Calculated properties

| compound | case | method | remark | reaction energy per molecule for raising the grafting density from 0 to 0.8 nm⁻² [eV] |
|---|---|---|---|---|
| amorphous HfO2 surface bearing 6.7 OH groups per nm² | inhibitor layer of dichlorodimethylsilane (bound by SiMe2Cl2 + H* → SiC2H6Cl* + HCl), 1.19 nm² cell | ωB97M-V//r2SCAN+rVV10 | r2SCAN+rVV10 missed its lab check on layers' densities and losses; one patch of a glass that a learned potential made | -0.70 |